Calculated properties

a collision-limit estimate on CCSD(T)//PBE0-D3(BJ) predicts that the gas-phase reaction NbF4(SH) → NbF4 + SH (remark: not checked against measurements) has a log10 of an upper bound on the high-pressure rate constant in s⁻¹ (200 °C) of -11.6, a log10 of an upper bound on the high-pressure rate constant in s⁻¹ (300 °C) of -6.5 and a log10 of an upper bound on the high-pressure rate constant in s⁻¹ (400 °C) of -2.9.
a collision-limit estimate on ωB97M(2)//PBE0-D3(BJ) predicts that the gas-phase reaction Mg(guan)2 → Mg(guan) + guan (guan: N,N'-diisopropyl-2-dimethylamidoguanidinato) (remark: not checked against measurements) has a log10 of an upper bound on the high-pressure rate constant in s⁻¹ (200 °C) of -26.6, a log10 of an upper bound on the high-pressure rate constant in s⁻¹ (300 °C) of -18.2 and a log10 of an upper bound on the high-pressure rate constant in s⁻¹ (400 °C) of -12.3.
a collision-limit estimate on r²SCAN-D4//PBE0-D3(BJ) predicts that the gas-phase reaction Al(GeH3)Cl2 → AlCl2 + GeH3 (remark: not checked against measurements) has a log10 of an upper bound on the high-pressure rate constant in s⁻¹ (200 °C) of -12.6, a log10 of an upper bound on the high-pressure rate constant in s⁻¹ (300 °C) of -7.5 and a log10 of an upper bound on the high-pressure rate constant in s⁻¹ (400 °C) of -3.8.
a collision-limit estimate on ωB97M(2)//PBE0-D3(BJ) predicts that the gas-phase reaction SbH2Ph → SbH2 + Ph (remark: not checked against measurements) has a log10 of an upper bound on the high-pressure rate constant in s⁻¹ (200 °C) of -13.8, a log10 of an upper bound on the high-pressure rate constant in s⁻¹ (300 °C) of -8.4 and a log10 of an upper bound on the high-pressure rate constant in s⁻¹ (400 °C) of -4.5.